DFT results

When tetragonal As₂O₃Te₂Cl₈ (I4₁/amd, No. 141) is calculated with r2SCAN+rVV10, the mean atomic volume is 26.2 Å³ per atom.
When triclinic In₂(CH₃)₄(B₁₂H₁₂) (P1̄, No. 2) is calculated with hybrid DFT (HSE06), the calculated lowest direct bandgap is 5.80 eV.
We ran DFT (PBEsol) on rhombohedral HfMgH₄ (R3̄m, No. 166) and found that its charge-current spin polarization Pj (majority spin positive) is 0.0 %.
When tetragonal Al₃Ga₂Pd (I4cm, No. 108) is calculated with DFT (r2SCAN), the formation energy from the elements is -0.29 eV atom⁻¹.
We ran r2SCAN+rVV10 on trigonal Ti₂Si₂N₅ (P3̄m1, No. 164) and found that its mean atomic volume is 10.0 Å³ per atom.
When K3Au4Zn5 (P-3m1) (wavelength: 633, thickness: 10) is calculated with r2SCAN+rVV10, the CIELAB b* is 3, the chroma in the L*a*b* color space is 4, the fraction of incident solar radiation absorbed by a flat surface is 35 %, the daylight transmittance at a film thickness of 10 nm is 62 %, the spectral bandwidth of optical hyperbolicity is 1.22 eV and the difference in %R between polarizations (λ = 633 nm) is 67 points.
When tetragonal manganese tetrafluoride (I4̄2d, No. 122) is calculated with r2SCAN+U, the largest atomic magnetic moment is 2.35 μ_B, the saturation magnetisation μ_0M_s is 0.00 T and the min(E_non-FM) − EFM is -4 meV per magnetic atom.
When hexagonal Tl₅Na₃Sb (P6₃/mcm, No. 193) is calculated with DFT (r2SCAN), the mean atomic volume is 28.1 Å³ per atom.